We ran r²SCAN+D3(BJ) on a 2D sheet of BiSbSe3 in R3m, rhombohedral (2 ML) and found that its ⟨dNN⟩ is 2.855 Å, its geometric thickness (center to center of the outermost atoms) is 16.65 Å and its average interlayer distance d is 9.729 Å.